Simulation summary

Within r2SCAN, Fr4AgBr3 [Cmmm, No. 65] is found to have a formation energy from the elements of -1.48 eV per atom. Within PBEsol, ordered Sr1.5Ca1.5Ge5 [C2, No. 5] is found to have a mean atomic volume of 23.4 Å³ per atom. B6P2AsSb3 [P3m1, No. 156] was studied in r2SCAN, where its Debye temperature from elastic constants equals 619.0 K. Within HSE06, BeCdHgSe3 [P3m1] (-1% biaxial strain in the (0001) plane) is found to have a mean atomic volume of 24.7 Å³ per atom. Na2ScTiO4 [P2/m] was studied in r2SCAN, where its a equals 5.363 angstrom, its unit-cell edge length b equals 3.098 angstrom, its unit-cell edge length c equals 5.689 angstrom, its crystallographic density Dx equals 3.756 g cm⁻³, its mean nearest-neighbor separation equals 2.167 angstrom and its β (conventional cell) equals 108.5 °. Within LDA, ZnAsP [R3m, No. 160] is found to have a near-Fermi-level density of states (DOS, window half-width ≈ 0.2 eV) of 0.301 states/eV per atom and an average Fermi velocity of 10.04 10⁵ m/s. Within r²SCAN+rVV10, ZrTaSnTe6 [Cm, No. 8] is found to have a mean bond length between the Te site and its 3 nearest neighbours of 2.895 angstrom. Within PBEsol, Zr6CO2 [P-31m, No. 162] (on the lattice of Ti6CO2) is found to have a near-Fermi-level density of states (DOS, window half-width ≈ 0.2 eV) of 0.777 states/eV per atom. Within PBEsol, Sc3Co4Zn [R-3m, No. 166] is found to have a formation energy from the elements of -0.28 eV per atom. Within HSE06, Ba2TlNbO6 [R-3] (+0.8% uniaxial strain along [0001]) is found to have a mean atomic volume of 14.8 Å³ per atom. Within rVV10, C4H4P8 [P2_1/c, No. 14] is found to have a near-Fermi-level density of states (DOS, window half-width ≈ 0.4 eV) of 0.185 states/eV per atom. LiZrCoSi [P-43m, No. 215] was studied in MGGAC, where its calculated bandgap equals 0.00 eV. Within HSE06, Ca3Ni2O6 [R-3c, No. 167] is found to have a calculated bandgap of 2.78 eV. BaCa2ZnSi2O8 [P-3m1, No. 164] was studied in SevenNet-0 (machine-learned potential), where its mean atomic volume equals 13.0 Å³ per atom. MgGa2Te4 [I422, No. 97] (at 6 GPa) was studied in PBEsol, where its mean atomic volume equals 25.0 Å³ per atom. Cr4AlN3 [P6_3/mmc, No. 194] was studied in BLYP, where its net magnetization equals 1.05 μ_B/atom. Within MACE-MPA-0 (machine-learned potential), PtCo2Cu2Al5 [C2/m, No. 12] is found to have a mean atomic volume of 13.8 Å³ per atom. Within PBEsol, MnGe2 [C2/m, No. 12] is found to have a formation energy from the elements of -0.11 eV per atom. Eu2PBr [R-3m, No. 166] (+1% uniaxial strain along [11-20]) was studied in r2SCAN, where its average Fermi velocity equals 0.503 10⁵ m/s, its spin polarization around the Fermi energy equals 96.62 % and its maximum site-projected spin moment equals 6.520 μB. Within MACE-MPA-0 (machine-learned potential), Cu2ZnSi2 [C2/m, No. 12] (-1% biaxial strain in the (001) plane) is found to have a mean atomic volume of 14.9 Å³ per atom. Rh2NiCuAl4 [Amm2, No. 38] (at 10 GPa) was studied in r²SCAN+SOC (remark: doubtful: the average over energy may be far from the value at the Fermi level itself, and can even change the other way), where its near-Fermi-level density of states (DOS, window half-width ≈ 0.2 eV) equals 0.349 states/eV per atom. TlPbIBr2 [Cmc2_1, No. 36] was studied in HSE06, where its mean atomic volume equals 38.4 Å³ per atom. Within HSE06, RaNiCl6 [R-3m, No. 166] is found to have a formation energy from the elements of -1.22 eV per atom. Ca2YFe3O8 [P4/mmm, No. 123] was studied in HSE06, where its net magnetization equals 1.07 μ_B/atom.